First-principles data

Within r2SCAN, Na3U2TiN6 (C2/m) is found to have a net magnetic moment μ of 0.00 μB per atom.

Within r2SCAN, monoclinic Al2Au8Ti (C2/m) is found to have a net magnetic moment μ of 0.00 μB per atom.

monoclinic PuCsF3 (C2/m) was studied in r2SCAN, where its net magnetic moment μ equals 0.00 μB per atom.

monoclinic MoKCl6 (Cm) was studied in r2SCAN+U+rVV10, where its net magnetic moment μ equals 0.00 μB per atom.

Within r2SCAN, tetragonal AuMnHf2 (P4/mmm) is found to have a net magnetic moment μ of 0.00 μB per atom.

rhombohedral MnCe3Tl4S8 (R-3m) was studied in r2SCAN+rVV10, where its net magnetic moment μ equals 0.00 μB per atom.

monoclinic K2VCO7P (P21/m) was studied in r2SCAN+U, where its net magnetic moment μ equals 0.00 μB per atom.

Fe7Sb10O18Br8 (P-1) was studied in r2SCAN+U+rVV10, where its net magnetic moment μ equals 0.28 μB per atom.